With r2SCAN meta-GGA, we obtain for a suspended (100)-oriented film, 0.83 nm in thickness, of IrSi (Pnma, #62) (9 atomic planes, both surfaces ending in Si 1.00 Å above the adjacent Ir plane as cut) (remark: not checked against measurements) an excess energy over the bulk crystal (0 K) of 0.586 eV/atom and an excess energy per nominal surface area (0 K) of 2.76 J/m².

Calculations on a suspended (110)-oriented film, 1.4 nm in thickness, of Ta (Im-3m, #229) (6 ML thick) with PBEsol on rescaled r²SCAN geometries (remark: not checked against measurements) yield an excess energy over the bulk crystal (0 K) of 0.410 eV/atom and an excess energy per nominal surface area (0 K) of 2.59 J/m².

Calculations on a free-standing 1.33 nm thick (100) film of Rh (Fm-3m) (7 atomic layers) with r2SCAN meta-GGA (remark: not checked against measurements) yield an excess energy over the bulk crystal (0 K) of 0.336 eV/atom and an excess energy per nominal surface area (0 K) of 2.60 J/m².

With RPBE on rescaled r²SCAN geometries, we obtain for a suspended (100)-oriented film, 0.66 nm in thickness, of Nb (Im-3m, #229) (4 ML thick) (remark: not checked against measurements) an excess energy over the bulk crystal (0 K) of 0.822 eV/atom and an excess energy per nominal surface area (0 K) of 2.36 J/m².

Calculations on a free-standing 0.6 nm diameter [111] nanowire of Mo3Al (Pm-3n) (16 atoms per repeat, as Al4Mo12) with r2SCAN meta-GGA (remark: not checked against measurements; magnetic here, unlike the bulk, perhaps spuriously) yield an excess energy over the bulk crystal (0 K) of 1.955 eV/atom and an excess energy per nominal surface area (0 K) of 3.10 J/m².

Calculations on a free-standing [100] nanowire (d = 1.06 nm) of Si₂W (I4/mmm, #139) (wire stoichiometry W₇Si₁₄, 21 atoms in the 1D unit cell) with PBEsol on rescaled r²SCAN geometries (remark: not checked against measurements) yield an excess energy over the bulk crystal (0 K) of 0.875 eV/atom and an excess energy per nominal surface area (0 K) of 2.77 J/m².

Calculations on a suspended (0001)-oriented film, 0.19 nm in thickness, of Pd₂Si (P-62m, #189) (1 atomic layer, both faces Pd/Si-terminated and cut 1.75 Å above the next Pd/Si layer) with r2SCAN meta-GGA (remark: not checked against measurements) yield an excess energy over the bulk crystal (0 K, surplus atoms referred to diamond Si) of 1.413 eV/atom and an excess energy per nominal surface area (0 K, surplus atoms referred to diamond Si) of 1.56 J/m².

Calculations on a suspended (10-10)-oriented film, 1.12 nm in thickness, of MoP (P-6m2, #187) (8-atomic-layer slab, asymmetrically terminated, topmost layer P) with PBEsol on rescaled r²SCAN geometries (remark: not checked against measurements) yield an excess energy over the bulk crystal (0 K) of 0.384 eV/atom and an excess energy per nominal surface area (0 K) of 2.43 J/m².

Calculations on a suspended (10-10)-oriented film, 1.27 nm in thickness, of NTa (P-6m2, #187) (10-atomic-layer slab, asymmetrically terminated, topmost layer Ta) with PBEsol on rescaled r²SCAN geometries (remark: not checked against measurements) yield an excess energy over the bulk crystal (0 K) of 0.317 eV/atom and an excess energy per nominal surface area (0 K) of 3.03 J/m².

With RPBE on rescaled r²SCAN geometries, we obtain for a suspended (100)-oriented film, 3.06 nm in thickness, of Al₃Sc (Pm-3m, #221) (15-atomic-layer slab with two Al-terminated surfaces) (remark: not checked against measurements) an excess energy over the bulk crystal (0 K, surplus atoms referred to Al metal) of 0.078 eV/atom and an excess energy per nominal surface area (0 K, surplus atoms referred to Al metal) of 1.09 J/m².

With r2SCAN meta-GGA, we obtain for a suspended (111)-oriented film, 0.56 nm in thickness, of AlPt (P2₁3, #198) (Pt-terminated upper face with the next Al layer 0.87 Å below the cut, dissimilar lower face, 8 atomic layers) (remark: not checked against measurements) an excess energy over the bulk crystal (0 K) of 0.617 eV/atom and an excess energy per nominal surface area (0 K) of 1.92 J/m².

With RPBE on rescaled r²SCAN geometries, we obtain for a free-standing [110] nanowire (d = 0.47 nm) of AlTi (P4/mmm, #123) (indices of the four-atom cell, 3 atoms per repeat, as Al2Ti) (remark: not checked against measurements; the relaxation wasn't fully converged) an excess energy over the bulk crystal (0 K, surplus atoms referred to Al metal) of 1.449 eV/atom and an excess energy per nominal surface area (0 K, surplus atoms referred to Al metal) of 1.65 J/m².

With RPBE on rescaled r²SCAN geometries, we obtain for a free-standing [111] nanowire (d = 1.07 nm) of AlNi (Pm-3m, #221) (wire stoichiometry Al₁₉Ni₁₉, 38 atoms in the 1D unit cell) (remark: not checked against measurements) an excess energy over the bulk crystal (0 K) of 0.469 eV/atom and an excess energy per nominal surface area (0 K) of 1.65 J/m².

Calculations on a free-standing 0.63 nm diameter [100] nanowire of Pt (Fm-3m) (8 atoms per repeat) with r²SCAN on rescaled PBEsol geometries (remark: not checked against measurements) yield an excess energy over the bulk crystal (0 K) of 1.430 eV/atom and an excess energy per nominal surface area (0 K) of 2.35 J/m².

With RPBE on rescaled r²SCAN geometries, we obtain for a free-standing 2.34 nm thick (010) film of NiSi (Pnma) (14 atomic layers) (remark: not checked against measurements) an excess energy over the bulk crystal (0 K) of 0.107 eV/atom and an excess energy per nominal surface area (0 K) of 1.64 J/m².

Calculations on a free-standing 0.51 nm thick (111) film of CoSi2 (Fm-3m) (5 atomic layers, both faces Si-terminated and cut 1.53 Å above the next Si layer) with PBEsol on rescaled r²SCAN geometries (remark: not checked against measurements) yield an excess energy over the bulk crystal (0 K, surplus atoms referred to diamond Si) of 0.567 eV/atom and an excess energy per nominal surface area (0 K, surplus atoms referred to diamond Si) of 1.86 J/m².